Simulation summary

At the PET-MAD-S 1.6 (machine-learned potential) level, SiGe2P4 [P2_1/m, no. 11] shows a lowest optical phonon at the zone centre (negative if imaginary) of -118.6 cm⁻¹.
At the PET-MAD-S 1.6 (machine-learned potential) level, Pb2In [I4/mmm] shows a lowest optical phonon at the zone centre (negative if imaginary) of 60.18 cm⁻¹.
According to r2SCAN, Mg2GeSiN4 [Pc, no. 7] (at 5 GPa) has a lowest optical phonon at the zone centre (negative if imaginary) of 176.1 cm⁻¹, a mean electronic relative permittivity of 4.298 and a long-wavelength refractive index (mean over directions) of 2.073.
At the MACE-MPA-0 (machine-learned potential) level, CuAlO2 [P4mm, no. 99] shows a lowest optical phonon at the zone centre (negative if imaginary) of -262.5 cm⁻¹.
According to SevenNet-l3i5 (machine-learned potential), Cr2Ga [I4/mmm] has a lowest optical phonon at the zone centre (negative if imaginary) of 105.2 cm⁻¹.
According to MACE-MPA-0 (machine-learned potential), AlGaCO [R3m] (at 5 GPa) has a lowest optical phonon at the zone centre (negative if imaginary) of 130.3 cm⁻¹.
According to PET-MAD-S 1.6 (machine-learned potential), LiGaTaP3 [Ama2] has a lowest optical phonon at the zone centre (negative if imaginary) of -207.3 cm⁻¹.
According to PBEsol, Zn2SSe [R3m] (+1.6% uniaxial strain along [0001]) has a lowest optical phonon at the zone centre (negative if imaginary) of 61.39 cm⁻¹.
At the MACE-MPA-0 (machine-learned potential) level, Zr2CN [P4/mmm] (+3% uniaxial strain along [001], other dimensions held) shows a lowest optical phonon at the zone centre (negative if imaginary) of 167.3 cm⁻¹.
According to PBEsol, ZrGa3 [Pm-3m, no. 221] has a lowest optical phonon at the zone centre (negative if imaginary) of 117.9 cm⁻¹.
According to revPBE, Cu2TeSe [P-6m2, no. 187] (-1% biaxial strain in the (0001) plane) has a lowest optical phonon at the zone centre (negative if imaginary) of 87.26 cm⁻¹.
According to RPBE+U, CdBeSSe [P3m1] has a lowest optical phonon at the zone centre (negative if imaginary) of 78.90 cm⁻¹.
At the PBE level, Sr2PdO3 [Immm, no. 71] (+1.5% biaxial strain in the (100) plane) shows a lowest optical phonon at the zone centre (negative if imaginary) of -118.6 cm⁻¹.
At the SevenNet-l3i5 (machine-learned potential) level, Zn2GaAl3O8 [Cm, no. 8] shows a lowest optical phonon at the zone centre (negative if imaginary) of 100.7 cm⁻¹.
According to PBE, Cu2NF [P-4m2, no. 115] has a lowest optical phonon at the zone centre (negative if imaginary) of 43.58 cm⁻¹.
At the PBE level, Pb3CdSeTe3 [Pmmm, no. 47] shows a lowest optical phonon at the zone centre (negative if imaginary) of -37.77 cm⁻¹.
At the rVV10 level, WTaSe4 [P-3m1, no. 164] shows a lowest optical phonon at the zone centre (negative if imaginary) of 12.40 cm⁻¹.
At the PBEsol level, KLiSnN2 [P-4m2, no. 115] (-1% biaxial strain in the (100) plane) shows a lowest optical phonon at the zone centre (negative if imaginary) of 91.90 cm⁻¹.
According to optB88-vdW, GeS2 [Pa-3, no. 205] has a lowest optical phonon at the zone centre (negative if imaginary) of -43.90 cm⁻¹.
According to SevenNet-0 (machine-learned potential), CuInF4 [Cmmm, no. 65] has a lowest optical phonon at the zone centre (negative if imaginary) of -67.81 cm⁻¹.
At the MACE-MPA-0 (machine-learned potential) level, ScBSb2 [P3m1, no. 156] (remark: doubtful: it relaxed to a cell whose proportions differ from the given one's by over 8%) shows a lowest optical phonon at the zone centre (negative if imaginary) of 50.78 cm⁻¹.
According to CHGNet 0.3.0 (machine-learned potential), a sheet of WSSe (+1.5% biaxial strain in its plane) has a lowest optical phonon at the zone centre (negative if imaginary) of 157.4 cm⁻¹.
At the PET-OMat-S (machine-learned potential) level, SiSn [Fmmm, no. 69] (-1.2% biaxial strain in the (010) plane) shows a lowest optical phonon at the zone centre (negative if imaginary) of 72.40 cm⁻¹.
At the MACE-MPA-0 (machine-learned potential) level, ScMnO3 [R-3c, no. 167] shows a lowest optical phonon at the zone centre (negative if imaginary) of -233.0 cm⁻¹.
At the r2SCAN+D3(BJ)-ATM level, KNbO3 [P4mm, no. 99] (-2.25% uniaxial strain along [110], other dimensions held) shows a lowest optical phonon at the zone centre (negative if imaginary) of 50.08 cm⁻¹, a mean electronic relative permittivity of 5.074 and a long-wavelength refractive index (mean over directions) of 2.253. In experiments on unstrained KNbO3 (Amm2), the electronic permittivity is 4.69 and the refractive index is 2.3.
At the PET-OMAD-S (machine-learned potential) level, MoWS6 [P4mm, no. 99] (remark: doubtful: it relaxed to a cell whose proportions differ from the given one's by over 8%) shows a lowest optical phonon at the zone centre (negative if imaginary) of -92.09 cm⁻¹.
According to PBE, InScNP [P3m1, no. 156] (+2.25% biaxial strain in the (0001) plane, other dimensions held) has a lowest optical phonon at the zone centre (negative if imaginary) of 95.36 cm⁻¹.
At the PET-OMat-S (machine-learned potential) level, InAlN2 [P3m1, no. 156] (+2% biaxial strain in the (0001) plane) shows a lowest optical phonon at the zone centre (negative if imaginary) of 155.1 cm⁻¹.
According to SevenNet-0 (machine-learned potential), RhIrAl2 [P4/mmm] has a lowest optical phonon at the zone centre (negative if imaginary) of 85.49 cm⁻¹.
At the PBEsol level, Hf3TiO8 [P-42m] (on the lattice of Hf3ZrO8) shows a lowest optical phonon at the zone centre (negative if imaginary) of 71.73 cm⁻¹, a mean electronic relative permittivity of 5.530, a long-wavelength refractive index (mean over directions) of 2.352 and a birefringence (extraordinary less ordinary index) of -0.026.
According to AM05, LaScO3 [P3m1, no. 156] has a lowest optical phonon at the zone centre (negative if imaginary) of 130.2 cm⁻¹.
At the PET-MAD-S 1.6 (machine-learned potential) level, Sn4S7Se [R3m] shows a lowest optical phonon at the zone centre (negative if imaginary) of 61.72 cm⁻¹.